Compound  Space group  Method  Heat of formation [eV atom⁻¹]
Ga3Ni2La  P6/mmm, hexagonal  DFT-r2SCAN  -0.57